{"compound": "(100)-oriented orthorhombic CaTiN₂ surface", "space_group": "Pmmn, no. 59", "system": "9.0 Å film", "method": "HSE06 hybrid DFT", "mean nearest-neighbour (NN) spacing [angstrom]": 1.995, "distance between the top and bottom atomic planes of the slab [angstrom]": 7.513, "minimum distance between any two atoms [angstrom]": 1.767}
{"compound": "orthorhombic IrCuIn₄", "space_group": "Fmmm, no. 69", "system": "point defect In_Ir×, 24-atom cell", "method": "r2SCAN meta-GGA", "average outward movement of the atoms coordinating the defect site [angstrom]": 0.137, "largest host-atom relaxation distance [angstrom]": 0.203}
{"compound": "(010)-oriented monoclinic silicon surface", "space_group": "C2/m, no. 12", "system": "7.7 Å film, hydrogen-capped", "method": "r2SCAN+rVV10", "surface energy referenced to the bulk and molecular H₂ [J/m²]": 0.231}
{"compound": "Ti4MoIr5", "space_group": "P4/mmm", "system": "(110) surface, 6.1 Å film", "method": "HSE06 hybrid DFT", "mean density of states in a window of roughly ±0.2 eV centred on EF [states/eV per atom]": 0.593}
{"compound": "tetragonal ZrTiPd₂Cu₂In₂", "space_group": "P4̄m2, no. 115", "system": "point defect Sc_Zr, 1 in 4", "method": "r2SCAN meta-GGA", "a-axis length [angstrom]": 4.520, "cell parameter along the c axis [angstrom]": 6.419, "average distance from the dopant site to its 14 nearest neighbors [angstrom]": 2.984, "ΔV_atom/V_atom [%]": -0.162}
{"compound": "rock salt thorium monocarbide", "system": "point defect B_C, 1 in 16", "method": "DFT (PBEsol)", "ΔE_sub [eV]": 0.9}
{"compound": "Ca2Pd2Bi", "space_group": "C2/c", "system": "(010) surface, 11.3 Å film", "method": "r2SCAN meta-GGA", "work function Φ [eV]": 3.5}
{"compound": "Pd3Ni5", "space_group": "R-3m", "system": "Mn substituting for Ni (next to 12 Ni), 5% Mn", "method": "DFT (PBEsol)", "a-axis length [angstrom]": 2.614, "cell parameter along the c axis [angstrom]": 49.65, "average distance from the dopant site to its 12 nearest neighbors [angstrom]": 2.536, "ΔV_atom/V_atom [%]": 0.479}